- amorphous InGaZnO4, O atom (bonded to 2 In, 1 Ga and 1 Zn; 3.40 Å from the defect) at an O vacancy (charge +2; the missing O was bonded to 2 Ga and 1 Zn; nearest metals Ga at 2.3 Å, Zn at 2.6 Å, Ga at 3.0 Å, Ga at 3.4 Å and Zn at 3.4 Å): r²SCAN (remark: such values missed their lab check; a learned potential made the glass) oxygen-17 quadrupolar coupling C_Q -3.50 MHz, ηQ 0.67